MnZr₈Hf₂Sb₅ [I422]
functional: r2SCAN meta-GGA
particle elongation (Gibbs–Wulff construction): 1.01
flatness of the Wulff construction: 1
percentage area of the main crystallographic form in the equilibrium habit: 19 %
mean surface energy of the equilibrium morphology: 1.51 J/m2
formation energy ΔEf for a 5 nm crystallite: -0.427 eV per atom
sphericity of the Wulff shape: 0.97

Au₉Hf [C2/m]
functional: r2SCAN meta-GGA
particle elongation (Gibbs–Wulff construction): 1.01
flatness of the Wulff construction: 1.09
mean surface energy of the equilibrium morphology: 1.06 J/m2
formation energy ΔEf for a 5 nm crystallite: -0.047 eV per atom
sphericity of the Wulff shape: 0.94

WIn₆O₁₂ [R3̄]
functional: r2SCAN meta-GGA
particle elongation (Gibbs–Wulff construction): 1
flatness of the Wulff construction: 1.27
percentage area of the main crystallographic form in the equilibrium habit: 48 %
mean surface energy of the equilibrium morphology: 0.972 J/m2
formation energy ΔEf for a 5 nm crystallite: -1.840 eV per atom
sphericity of the Wulff shape: 0.88

rhombohedral molybdenum diboride
functional: r2SCAN meta-GGA
particle elongation (Gibbs–Wulff construction): 1.23
flatness of the Wulff construction: 1
percentage area of the main crystallographic form in the equilibrium habit: 63 %
mean surface energy of the equilibrium morphology: 2.62 J/m2
formation energy ΔEf for a 5 nm crystallite: -0.252 eV per atom
sphericity of the Wulff shape: 0.91

high-pressure clinoenstatite (magnesium metasilicate)
functional: r2SCAN+U
particle elongation (Gibbs–Wulff construction): 1.245
flatness of the Wulff construction: 1.2
percentage area of the main crystallographic form in the equilibrium habit: 42 %
mean surface energy of the equilibrium morphology: 1.25 J/m2
formation energy ΔEf for a 5 nm crystallite: -3.043 eV per atom
sphericity of the Wulff shape: 0.89

Pt₈Ni [I4/mmm]
functional: r2SCAN meta-GGA
particle elongation (Gibbs–Wulff construction): 1.03
flatness of the Wulff construction: 1
percentage area of the main crystallographic form in the equilibrium habit: 45 %
mean surface energy of the equilibrium morphology: 1.821 J/m2
formation energy ΔEf for a 5 nm crystallite: 0.167 eV per atom
sphericity of the Wulff shape: 0.95

La5Au3 [P63/mcm]
functional: r2SCAN meta-GGA
particle elongation (Gibbs–Wulff construction): 1
flatness of the Wulff construction: 1.16
mean surface energy of the equilibrium morphology: 0.85 J/m2
formation energy ΔEf for a 5 nm crystallite: -0.462 eV per atom
sphericity of the Wulff shape: 0.98
A({0001})/A_total from the Wulff construction: 4 %

ZrY₅N₄ [C2/m]
functional: r2SCAN meta-GGA
particle elongation (Gibbs–Wulff construction): 1.03
flatness of the Wulff construction: 1.161
percentage area of the main crystallographic form in the equilibrium habit: 52 %
mean surface energy of the equilibrium morphology: 0.97 J/m2
formation energy ΔEf for a 5 nm crystallite: -1.346 eV per atom
sphericity of the Wulff shape: 0.84

SnZnCu₂TeSe₃ [Cm]
functional: r2SCAN+rVV10
particle elongation (Gibbs–Wulff construction): 1.02
flatness of the Wulff construction: 1.14
percentage area of the main crystallographic form in the equilibrium habit: 18 %
mean surface energy of the equilibrium morphology: 0.53 J/m2
formation energy ΔEf for a 5 nm crystallite: -0.293 eV per atom
sphericity of the Wulff shape: 0.95

Ga₂ZnLi₆ [R3̄m]
functional: r2SCAN meta-GGA
particle elongation (Gibbs–Wulff construction): 1
flatness of the Wulff construction: 1.11
percentage area of the main crystallographic form in the equilibrium habit: 42 %
mean surface energy of the equilibrium morphology: 0.706 J/m2
formation energy ΔEf for a 5 nm crystallite: -0.157 eV per atom
sphericity of the Wulff shape: 0.96

V₃Sb₄ [C2/m]
functional: r2SCAN meta-GGA
particle elongation (Gibbs–Wulff construction): 1.07
flatness of the Wulff construction: 1.1
percentage area of the main crystallographic form in the equilibrium habit: 30 %
mean surface energy of the equilibrium morphology: 0.93 J/m2
formation energy ΔEf for a 5 nm crystallite: -0.087 eV per atom
sphericity of the Wulff shape: 0.93

TiTe5 [Cmcm]
functional: r2SCAN+D4
particle elongation (Gibbs–Wulff construction): 1.31
flatness of the Wulff construction: 2.46
percentage area of the main crystallographic form in the equilibrium habit: 48 %
mean surface energy of the equilibrium morphology: 0.23 J/m2
formation energy ΔEf for a 5 nm crystallite: -0.343 eV per atom
sphericity of the Wulff shape: 0.78

Sc₆GeS₄ [Cmcm]
functional: r2SCAN meta-GGA
particle elongation (Gibbs–Wulff construction): 1.19
flatness of the Wulff construction: 1.05
percentage area of the main crystallographic form in the equilibrium habit: 54 %
mean surface energy of the equilibrium morphology: 0.932 J/m2
formation energy ΔEf for a 5 nm crystallite: -1.604 eV per atom
sphericity of the Wulff shape: 0.88

Ba5Ta4O15 [P-3m1]
functional: r2SCAN meta-GGA
particle elongation (Gibbs–Wulff construction): 1
flatness of the Wulff construction: 1.34
mean surface energy of the equilibrium morphology: 0.92 J/m2
formation energy ΔEf for a 5 nm crystallite: -3.209 eV per atom
sphericity of the Wulff shape: 0.93

SnCrRh₂ [I4/mmm]
functional: r2SCAN meta-GGA
particle elongation (Gibbs–Wulff construction): 1
flatness of the Wulff construction: 1.01
mean surface energy of the equilibrium morphology: 1.664 J/m2
formation energy ΔEf for a 5 nm crystallite: -0.205 eV per atom

PdTa [P4/nmm]
functional: r2SCAN meta-GGA
particle elongation (Gibbs–Wulff construction): 1
flatness of the Wulff construction: 1.16
percentage area of the main crystallographic form in the equilibrium habit: 25 %
mean surface energy of the equilibrium morphology: 2.34 J/m2
formation energy ΔEf for a 5 nm crystallite: -0.072 eV per atom
sphericity of the Wulff shape: 0.95

La₄Sb₂Te [I4̄2d]
functional: r2SCAN+rVV10
particle elongation (Gibbs–Wulff construction): 1
flatness of the Wulff construction: 1.027
mean surface energy of the equilibrium morphology: 1.00 J/m2
formation energy ΔEf for a 5 nm crystallite: -1.173 eV per atom
sphericity of the Wulff shape: 0.98

monoclinic Nb₆C₅
functional: r2SCAN+rVV10
particle elongation (Gibbs–Wulff construction): 1.03
flatness of the Wulff construction: 1.007
percentage area of the main crystallographic form in the equilibrium habit: 64 %
mean surface energy of the equilibrium morphology: 2.27 J/m2
formation energy ΔEf for a 5 nm crystallite: -0.472 eV per atom
sphericity of the Wulff shape: 0.82

LaAsO₃ [P2₁/m]
functional: r2SCAN+rVV10
particle elongation (Gibbs–Wulff construction): 1.13
flatness of the Wulff construction: 1.22
percentage area of the main crystallographic form in the equilibrium habit: 41 %
mean surface energy of the equilibrium morphology: 0.736 J/m2
formation energy ΔEf for a 5 nm crystallite: -2.637 eV per atom
sphericity of the Wulff shape: 0.88

HfSc₅N₅ [C2/m]
functional: r2SCAN meta-GGA
particle elongation (Gibbs–Wulff construction): 1.03
flatness of the Wulff construction: 1.038
percentage area of the main crystallographic form in the equilibrium habit: 35 %
mean surface energy of the equilibrium morphology: 1.43 J/m2
formation energy ΔEf for a 5 nm crystallite: -1.805 eV per atom
sphericity of the Wulff shape: 0.81

Hf4ZrN6 [Cmcm]
functional: r2SCAN meta-GGA
particle elongation (Gibbs–Wulff construction): 1.02
flatness of the Wulff construction: 1.127
percentage area of the main crystallographic form in the equilibrium habit: 35 %
mean surface energy of the equilibrium morphology: 1.80 J/m2
formation energy ΔEf for a 5 nm crystallite: -1.705 eV per atom

NiAs-type ScTe [P63/mmc]
functional: r2SCAN+rVV10
particle elongation (Gibbs–Wulff construction): 1.15
flatness of the Wulff construction: 1
percentage area of the main crystallographic form in the equilibrium habit: 45 %
mean surface energy of the equilibrium morphology: 0.86 J/m2
formation energy ΔEf for a 5 nm crystallite: -1.188 eV per atom
sphericity of the Wulff shape: 0.94

Pb₈Te [I4/mmm]
functional: r2SCAN+rVV10
particle elongation (Gibbs–Wulff construction): 1.05
flatness of the Wulff construction: 1
mean surface energy of the equilibrium morphology: 0.44 J/m2
formation energy ΔEf for a 5 nm crystallite: 0.091 eV per atom
sphericity of the Wulff shape: 0.98
A({001})/A_total from the Wulff construction: 1.2 %

Sn₂InSb [I4̄2d]
functional: r2SCAN+rVV10
particle elongation (Gibbs–Wulff construction): 1
flatness of the Wulff construction: 1.03
percentage area of the main crystallographic form in the equilibrium habit: 53 %
mean surface energy of the equilibrium morphology: 0.56 J/m2
formation energy ΔEf for a 5 nm crystallite: 0.169 eV per atom
sphericity of the Wulff shape: 0.95

In₂Co₅Tc [I4/mmm]
functional: r2SCAN meta-GGA
particle elongation (Gibbs–Wulff construction): 1
flatness of the Wulff construction: 1.02
percentage area of the main crystallographic form in the equilibrium habit: 34 %
mean surface energy of the equilibrium morphology: 1.61 J/m2
formation energy ΔEf for a 5 nm crystallite: 0.333 eV per atom
sphericity of the Wulff shape: 0.95

RuCa₂Si₂ [C2/m]
functional: r2SCAN meta-GGA
particle elongation (Gibbs–Wulff construction): 1.24
flatness of the Wulff construction: 1.48
percentage area of the main crystallographic form in the equilibrium habit: 40 %
mean surface energy of the equilibrium morphology: 0.913 J/m2
formation energy ΔEf for a 5 nm crystallite: -0.460 eV per atom
sphericity of the Wulff shape: 0.87

CuMg2GaS4 [I-42m]
functional: r2SCAN+rVV10
particle elongation (Gibbs–Wulff construction): 1.09
flatness of the Wulff construction: 1
percentage area of the main crystallographic form in the equilibrium habit: 51 %
mean surface energy of the equilibrium morphology: 0.762 J/m2
formation energy ΔEf for a 5 nm crystallite: -1.026 eV per atom
sphericity of the Wulff shape: 0.93

Rh2Pd3 [R-3m]
functional: r2SCAN meta-GGA
particle elongation (Gibbs–Wulff construction): 1
flatness of the Wulff construction: 1.17
percentage area of the main crystallographic form in the equilibrium habit: 41 %
mean surface energy of the equilibrium morphology: 1.758 J/m2
formation energy ΔEf for a 5 nm crystallite: 0.239 eV per atom
sphericity of the Wulff shape: 0.92

ordered Hf₀.₇₅Zr₀.₂₅N [P6₃/mmc]
functional: r2SCAN meta-GGA
particle elongation (Gibbs–Wulff construction): 1.24
flatness of the Wulff construction: 1
percentage area of the main crystallographic form in the equilibrium habit: 46 %
mean surface energy of the equilibrium morphology: 2.13 J/m2
formation energy ΔEf for a 5 nm crystallite: -1.715 eV per atom
sphericity of the Wulff shape: 0.94

Ni₄Co₃Hf₂ [C2/m]
functional: r2SCAN meta-GGA
particle elongation (Gibbs–Wulff construction): 1.01
flatness of the Wulff construction: 1.028
percentage area of the main crystallographic form in the equilibrium habit: 15 %
mean surface energy of the equilibrium morphology: 2.50 J/m2
formation energy ΔEf for a 5 nm crystallite: -0.109 eV per atom
sphericity of the Wulff shape: 0.96

Ir₁₉La₅P₁₂ [P6̄2m]
functional: r2SCAN meta-GGA
particle elongation (Gibbs–Wulff construction): 1
flatness of the Wulff construction: 1.134
percentage area of the main crystallographic form in the equilibrium habit: 48 %
mean surface energy of the equilibrium morphology: 1.24 J/m2
formation energy ΔEf for a 5 nm crystallite: -0.695 eV per atom
sphericity of the Wulff shape: 0.95

BaNb2V2O11 [R-3m]
functional: r2SCAN meta-GGA
remark: with most of the surface rearranged
particle elongation (Gibbs–Wulff construction): 1
flatness of the Wulff construction: 1.57